Calculated properties

10-cation-layer free-standing (110) slab of NaCl-type MgO (Fm-3m), 2×2 cell, with 2 × (O replaced by 2 F) on each face per 50 Å² cell | r2SCAN+rVV10 (remark: not checked against measurements) | surface stress along the cell's 5.92 Å edge (positive if tensile) -2.53 N/m | surface stress perpendicular to the cell's 5.92 Å edge (positive if tensile) 1.11 N/m | magnitude of the shear surface stress along the cell's 5.92 Å edge 0.34 N/m